DFT results

| formula | system | functional | remark | bulk-to-segregation-site energy difference for the solute, substitutional in bulk CoSi2 as reference (negative = exothermic segregation) [eV] |
|---|---|---|---|---|
| Cu substituting for Si at the Σ11 (113)[1-10] symmetric tilt grain boundary in fluorite CoSi2 | substituting for Si 1.4 Å from the boundary plane, one solute atom per 0.94 nm² | r2SCAN | not checked against measurements | -0.94 |